Simulation summary

r2SCAN run on RbAgO2 (Cmcm) finished: nearest-neighbour bond length d(Ag–O) = 2.00 Å, nearest-neighbour bond length d(Rb–O) = 2.81 Å
r2SCAN run on Sc8BiSb5 (I-4) finished: nearest-neighbour bond length d(Sc–Sb) = 2.95 Å, nearest-neighbour bond length d(Sc–Bi) = 3.01 Å